Calculated properties

With HSE06 on r²SCAN geometries, we obtain for a Zn atom (bonded to 5 O; 3.62 Å from the defect) at an O vacancy (charge +2; the missing O was bonded to 1 In and 3 Zn; nearest metals Zn at 2.3 Å, In at 2.3 Å, Zn at 2.6 Å, Zn at 2.7 Å and Zn at 2.7 Å) in amorphous InZnO_x (In/Zn = 1/3) (remark: such values missed their lab check; a learned potential made the glass; the sign means little, as η is near 1) a quadrupole coupling C_Q of ⁶⁷Zn of 20.3 MHz. Calculations on a Zn atom (neighbours O at 1.92, 1.92 and 2.07 Å; H at 1.68 Å; nearest metal Zn at 2.67 Å; 1.68 Å from the defect) at interstitial H (charge -1; as H on metal; nearest metals Zn at 1.7 Å, Zn at 1.7 Å, Zn at 3.1 Å, Zn at 3.1 Å and Zn at 3.3 Å) in amorphous oxide with a metal composition of In:Ga:Zn = 1:3:6 with LAK on r²SCAN geometries (remark: such values missed their lab check; a learned potential made the glass; usually not the lowest form at this charge; the sign means little, as η is near 1) yield a quadrupole coupling C_Q of ⁶⁷Zn of -19.3 MHz and a field-gradient asymmetry η of 0.96. Calculations on a Zn atom (bonded to 4 O at 1.97 to 2.15 Å) in amorphous GaZnO_x (Ga/Zn = 1/5) (sample 5, generated by quenching, no defect introduced) with HSE06 on r²SCAN geometries (remark: such values missed their lab check; a learned potential made the glass) yield a quadrupole coupling C_Q of ⁶⁷Zn of 28.9 MHz. Calculations on a Zn atom (bonded to 4 O; 2.55 Å from the defect) at interstitial H (charge +1; as a hydroxyl; nearest metals Zn at 2.4 Å, Zn at 2.5 Å, Zn at 2.5 Å, Zn at 2.6 Å and Zn at 2.6 Å) in amorphous InZnO_x (In/Zn = 1/5) with r²SCAN (remark: such values missed their lab check; a learned potential made the glass; includes a lasting rearrangement of the glass) yield a quadrupole coupling C_Q of ⁶⁷Zn of 26.7 MHz and a field-gradient asymmetry η of 0.04. Calculations on a Zn atom (bonded to 5 O at 2.00 to 2.14 Å) in amorphous oxide with a metal composition of In:Ga:Zn = 2:1:3 (sample 7, generated by quenching, no defect introduced) with r²SCAN (remark: such values missed their lab check; a learned potential made the glass) yield a quadrupole coupling C_Q of ⁶⁷Zn of 7.7 MHz and a field-gradient asymmetry η of 0.41. Calculations on a Zn atom (bonded to 4 O at 1.96 to 2.01 Å) in amorphous GaZnO_x (Ga/Zn = 1/2) (sample 3, generated by quenching, no defect introduced) with HSE06 on r²SCAN geometries (remark: such values missed their lab check; a learned potential made the glass; the sign means little, as η is near 1) yield a quadrupole coupling C_Q of ⁶⁷Zn of -4.6 MHz. With LAK on r²SCAN geometries, we obtain for a Zn atom (bonded to 4 O; 3.42 Å from the defect) at an O vacancy (charge 0; the missing O was bonded to 3 Ga; nearest metals Ga at 1.6 Å, Ga at 1.7 Å, Zn at 3.4 Å, Zn at 3.4 Å and Ga at 3.5 Å) in amorphous GaZnO_x (Ga/Zn = 2/1) (remark: such values missed their lab check; a learned potential made the glass; includes a lasting rearrangement of the glass; the sign means little, as η is near 1) a quadrupole coupling C_Q of ⁶⁷Zn of -12.4 MHz. With LAK on r²SCAN geometries, we obtain for a Zn atom (bonded to 3 O; 3.78 Å from the defect) at an O vacancy (charge +2; the missing O was bonded to 3 Ga; nearest metals Ga at 1.8 Å, Ga at 2.2 Å, Ga at 2.5 Å, Zn at 2.9 Å and Zn at 3.8 Å) in amorphous Ga-Zn oxide (Ga:Zn = 1:1) (remark: such values missed their lab check; a learned potential made the glass; includes a lasting rearrangement of the glass) a quadrupole coupling C_Q of ⁶⁷Zn of 49.2 MHz. With r²SCAN, we obtain for a Zn atom (bonded to 4 O; 3.94 Å from the defect) at an O vacancy holding two H (charge 0; as two H on metals; the missing O was bonded to 2 In and 1 Zn; nearest metals Zn at 1.8 Å, In at 1.9 Å, In at 2.4 Å, In at 3.1 Å and Zn at 3.6 Å) in amorphous InZnO_x (In/Zn = 1/2) (remark: such values missed their lab check; a learned potential made the glass; the sign means little, as η is near 1) a quadrupole coupling C_Q of ⁶⁷Zn of -25.1 MHz and a field-gradient asymmetry η of 0.92.